First-principles data

## FeSi-type RuSi in P213, +2% (001) biaxial strain
GGA-PBEsol results
lowest optical phonon at the zone centre (negative if imaginary): 158.0 cm⁻¹

## Cd3S2Te in P-3m1
GGA-PBE results
lowest optical phonon at the zone centre (negative if imaginary): 47.26 cm⁻¹